Computed values

According to PBEsol, LiGe (Immm) has an electronic DOS in a window of about ±0.2 eV centered on the Fermi energy of 0.179 states/eV per atom and a Fermi velocity averaged over the Fermi surface of 6.660 10⁵ m/s.

At the r2SCAN level, TiMoCSi (R3m) (+2.4% [112̄0]/[11̄00] shear strain) shows an electronic DOS in a window of about ±0.2 eV centered on the Fermi energy of 0.730 states/eV per atom, a Fermi velocity averaged over the Fermi surface of 3.532 10⁵ m/s, a total energy per atom referenced to zero strain of 1.467 meV per atom and a shear stress of 1.542 GPa.

According to PBEsol, RhCoAl₂ (P4/mmm) has an electronic DOS in a window of about ±0.2 eV centered on the Fermi energy of 0.381 states/eV per atom and a Fermi velocity averaged over the Fermi surface of 3.732 10⁵ m/s.

According to PBEsol, Sr₂PtO₂S₂ (I4/mmm) has an electronic DOS in a window of about ±0.2 eV centered on the Fermi energy of 0.590 states/eV per atom.

According to LDA, C15 SrPd2 (Fd-3m) (on the lattice of CaPd2) has an electronic DOS in a window of about ±0.2 eV centered on the Fermi energy of 0.487 states/eV per atom.

According to LDA, HfTiW₂Mo₂ (Imm2) has an electronic DOS in a window of about ±0.2 eV centered on the Fermi energy of 0.496 states/eV per atom.

At the WC level, sudburyite (PdSb) (P6₃/mmc) shows an electronic DOS in a window of about ±0.2 eV centered on the Fermi energy of 0.461 states/eV per atom and a Fermi velocity averaged over the Fermi surface of 7.600 10⁵ m/s.

According to PBEsol, ZrNb₅ (P2/m) has an electronic DOS in a window of about ±0.2 eV centered on the Fermi energy of 1.500 states/eV per atom.